First-principles data

An In atom (bonded to 6 O; to 5 O without the defect; 3.69 Å from the defect) at an O vacancy holding one H (charge +1; as H on metal; the missing O was bonded to 3 In and 1 Ga; nearest metals Ga at 1.7 Å, In at 2.4 Å, In at 2.4 Å, In at 2.8 Å and Zn at 3.5 Å) in amorphous 5:1:6 indium-gallium-zinc oxide was studied in DFT (r2SCAN) (remark: such values missed their lab check, which had only other elements; a learned potential made the glass), where its nuclear quadrupole interaction constant C_Q(¹¹⁵In) equals 266 MHz and its ηQ equals 0.43. An In atom (bonded to 6 O; 3.95 Å from the defect) at an O vacancy holding two H (charge 0; as two H on metals; the missing O was bonded to 1 In and 2 Ga; nearest metals Ga at 2.1 Å, In at 2.1 Å, Ga at 2.4 Å, Ga at 3.2 Å and In at 3.7 Å) in amorphous 3:2:1 indium-gallium-zinc oxide was studied in LAK on r²SCAN geometries (remark: such values missed their lab check, which had only other elements; a learned potential made the glass), where its nuclear quadrupole interaction constant C_Q(¹¹⁵In) equals 122 MHz. Within HSE06 on r²SCAN geometries, an In atom (bonded to 5 O at 2.07 to 2.20 Å) in amorphous indium-zinc oxide (5:1 In:Zn) (defect-free, quenched sample 3) (remark: such values missed their lab check, which had only other elements; a learned potential made the glass; the sign means little, as η is near 1) is found to have a nuclear quadrupole interaction constant C_Q(¹¹⁵In) of -138 MHz. Within HSE06 on r²SCAN geometries, an In atom (bonded to 6 O; 3.49 Å from the defect) at an O vacancy (charge 0; the missing O was bonded to 3 Ga; nearest metals Ga at 1.5 Å, Ga at 2.0 Å, Ga at 2.1 Å, In at 3.5 Å and Ga at 3.7 Å) in amorphous indium-gallium oxide (1:5 In:Ga) (remark: such values missed their lab check, which had only other elements; a learned potential made the glass) is found to have a nuclear quadrupole interaction constant C_Q(¹¹⁵In) of 122 MHz. An In atom (bonded to 6 O; 3.75 Å from the defect) at interstitial H (charge -1; as H on metal; nearest metals Zn at 1.6 Å, In at 1.8 Å, Zn at 2.4 Å, Zn at 2.9 Å and Zn at 3.1 Å) in amorphous indium-zinc oxide (1:2 In:Zn) was studied in LAK on r²SCAN geometries (remark: such values missed their lab check, which had only other elements; a learned potential made the glass; usually not the lowest form at this charge; the sign means little, as η is near 1), where its nuclear quadrupole interaction constant C_Q(¹¹⁵In) equals 122 MHz. Within LAK on r²SCAN geometries, an In atom (bonded to 5 O; 2.83 Å from the defect) at interstitial H (charge -1; as a hydroxyl; nearest metals Zn at 2.4 Å, Zn at 2.5 Å, Ga at 2.5 Å, In at 2.8 Å and Ga at 3.0 Å) in amorphous In-Ga-Zn oxide (In:Ga:Zn = 2:1:3) (remark: such values missed their lab check, which had only other elements; a learned potential made the glass; metals trap two of the electrons, and in HSE06 such forms are almost never as stable as charge +1; includes a lasting rearrangement of the glass) is found to have a nuclear quadrupole interaction constant C_Q(¹¹⁵In) of 326 MHz. Within DFT (r2SCAN), an In atom (bonded to 6 O; to 5 O without the defect; 2.63 Å from the defect) at interstitial H (charge -1; as a hydroxyl; nearest metals In at 2.5 Å, In at 2.6 Å, In at 2.7 Å, In at 2.7 Å and In at 3.0 Å) in amorphous 10:1:1 indium-gallium-zinc oxide (remark: such values missed their lab check, which had only other elements; a learned potential made the glass; it may ionize in a larger cell; metals trap two of the electrons, and in HSE06 such forms are almost never as stable as charge +1; includes a lasting rearrangement of the glass) is found to have a nuclear quadrupole interaction constant C_Q(¹¹⁵In) of -128 MHz and a ηQ of 0.82. Within HSE06 on r²SCAN geometries, an In atom (neighbours O at 2.02, 2.10, 2.18 and 2.49 Å; H at 1.70 Å; nearest metal In at 3.19 Å; 1.7 Å from the defect) at an O vacancy with one H 2.3 Å away (charge -1; as H on metal; the missing O was bonded to 3 In and 1 Ga; the metals nearest to the vacant site are Ga at 1.8 Å, In at 2.1 Å, In at 2.3 Å, In at 2.7 Å and Zn at 3.0 Å) in amorphous 3:1:2 indium-gallium-zinc oxide (remark: such values missed their lab check, which had only other elements; a learned potential made the glass; the structure isn't a minimum in HSE06; it may ionize in a larger cell; metals trap two of the electrons, and in HSE06 such forms are almost never as stable as charge +1; the sign means little, as η is near 1) is found to have a nuclear quadrupole interaction constant C_Q(¹¹⁵In) of -373 MHz and a ηQ of 0.94.